{"formula": "ZrPt3/3C-SiC(110) Schottky junction", "xc": "r2SCAN with HSE06 band edges", "remark": "this method failed its lab check", "n-type SBH [eV]": 0.75, "p-type SBH [eV]": 1.47}
{"formula": "Ti2N on AlN(10-10)", "xc": "DFT (r2SCAN)", "γ_int [J/m2]": 1.37}
{"formula": "junction between In0.5625Al0.4375As and Al0.625Ga0.375As0.375Sb0.625 (substrate: InP(001))", "xc": "HSE06+SOC", "conduction-band edge of the second layer above that of the first layer [eV]": 0.594, "valence-band edge of the first layer above that of the second layer [eV]": -0.503, "computed energy gap of the first layer [eV]": 1.293, "computed energy gap of the second layer [eV]": 1.384}
{"formula": "Ti2Ga/6H-SiC(0001) Schottky junction", "xc": "r2SCAN with HSE06 band edges", "remark": "this method failed its lab check", "n-type SBH [eV]": 0.79, "p-type SBH [eV]": 2.11}
{"formula": "Pm-3m NiAl(110) on Pbcm CaNb2O4(100)", "xc": "r2SCAN+rVV10", "remark": "this method failed a lab check: work of separation", "separation work [J/m2]": 1.55}
{"formula": "Pd5B2(100)/Fe2O3(01-12) Schottky contact", "xc": "r2SCAN+rVV10 with HSE06 band edges", "remark": "this method failed a lab check: a barrier's change between two metals on one substrate", "n-type SBH [eV]": 1.10, "p-type SBH [eV]": 2.34}
{"formula": "AlGaN2(100) deposited on TiAl(101)", "xc": "r2SCAN+rVV10", "remark": "this method missed its lab check", "bulk-crystal DC dielectric constant of the film material in the thickness direction": 8.63, "bulk electronic dielectric constant of the film material normal to the interface": 4.74}
{"formula": "Zn3Mo on an amorphous ZrO2 substrate", "xc": "r2SCAN with HSE06 band edges", "remark": "a learned potential made the glass; doubtful", "p-type SBH [eV]": 4.011}
{"formula": "Bi(0001) deposited on Sb2S3(100)", "xc": "r2SCAN+rVV10", "shortest interatomic distance across the interface [angstrom]": 3.44, "interface dipole barrier [eV]": -0.23}
{"formula": "Ta2O5(100)/InGaO3(0001) heterojunction", "xc": "r2SCAN+rVV10 with HSE06 band edges", "valence-band edge of the film above that of the substrate [eV]": 0.47, "conduction-band edge of the film above that of the substrate [eV]": 1.86}
{"formula": "BAs(100) deposited on RuIn3(001)", "xc": "r2SCAN+rVV10", "separation work [J/m2]": 2.39, "shortest interatomic distance across the interface [angstrom]": 2.36, "interface dipole barrier [eV]": 1.08}
{"formula": "Aem2 Bi2TeO5(100) on P-43m Cu3TaSe4(110)", "xc": "r2SCAN+rVV10 with HSE06 band edges", "valence-band edge of the film above that of the substrate [eV]": -1.44, "conduction-band edge of the film above that of the substrate [eV]": -0.75}
{"formula": "TiSi(001) deposited on CdTe(110)", "xc": "r2SCAN+rVV10", "remark": "this method failed a lab check: work of separation", "separation work [J/m2]": 1.15}
{"formula": "Ti5Te4(110) deposited on AlF3(11-20)", "xc": "r2SCAN+rVV10", "remark": "this method failed a lab check: work of separation", "separation work [J/m2]": 0.36}
{"formula": "LaMg2(111) deposited on CaAl4O7(100)", "xc": "r2SCAN+rVV10", "shortest interatomic distance across the interface [angstrom]": 2.14, "interface dipole barrier [eV]": 1.36}
{"formula": "Dy/ZnTe(001) Schottky junction", "xc": "r2SCAN with HSE06 band edges", "remark": "this method failed a lab check: a barrier's change between two contacts on one III–V crystal; this method failed a lab check: a barrier's change between two nitrides or other such compounds on Si or Ge; 4f levels left out", "n-type SBH [eV]": 0.72, "p-type SBH [eV]": 1.24}